Simulation summary

When NaSrCeBr6 (P-31c) is calculated with r2SCAN+U, the average Bader charge of Na is 0.88 e, the average Bader charge of Sr is 1.63 e, the average Bader charge of Ce is 2.01 e and the average Bader charge of Br is -0.75 e.
When Ba4PtO6 (R-3c) is calculated with r2SCAN, the average Bader charge of Ba is 1.53 e, the average Bader charge of Pt is 1.38 e and the average Bader charge of O is -1.25 e.
When CaPt5B2 (Immm) is calculated with r2SCAN, the average Bader charge of Ca is 1.47 e, the average Bader charge of Pt is -0.47 e and the average Bader charge of B is 0.44 e.
We ran r2SCAN on Rb2K2Sb2O5 (Cm) and found that its average Bader charge of Rb is 0.83 e, its average Bader charge of K is 0.85 e, its average Bader charge of Sb is 1.68 e and its average Bader charge of O is -1.34 e.
When Cu6Au12Ge (R-3) is calculated with r2SCAN, the average Bader charge of Cu is 0.37 e, the average Bader charge of Au is -0.23 e and the average Bader charge of Ge is 0.52 e.
When α-CuMoO4 (P-1) is calculated with r2SCAN, the average Bader charge of Cu is 1.33 e, the average Bader charge of Mo is 2.73 e and the average Bader charge of O is -1.02 e.
We ran r2SCAN on La2Pd3AgSi4 (P-4m2) and found that its average Bader charge of La is 1.58 e, its average Bader charge of Pd is -1.04 e, its average Bader charge of Ag is -0.43 e and its average Bader charge of Si is 0.09 e.
We ran r2SCAN on Sc4Pt9Al24 (P-1) and found that its average Bader charge of Sc is 1.49 e, its average Bader charge of Pt is -4.72 e and its average Bader charge of Al is 1.52 e.
When Ni2Pt9Au (P4/mmm) is calculated with r2SCAN, the average Bader charge of Ni is 0.57 e, the average Bader charge of Pt is -0.13 e and the average Bader charge of Au is 0.05 e.
We ran r2SCAN on ScMn3Rh4 (Im-3m) and found that its average Bader charge of Sc is 1.57 e, its average Bader charge of Mn is 0.76 e and its average Bader charge of Rh is -0.96 e.
We ran r2SCAN on CsRbZrO3 (C2/c) and found that its average Bader charge of Cs is 0.84 e, its average Bader charge of Rb is 0.83 e, its average Bader charge of Zr is 2.50 e and its average Bader charge of O is -1.39 e.
When CaPd(BO3)2 (R-3) is calculated with r2SCAN, the average Bader charge of Ca is 1.66 e, the average Bader charge of Pd is 1.61 e, the average Bader charge of B is 2.41 e and the average Bader charge of O is -1.35 e.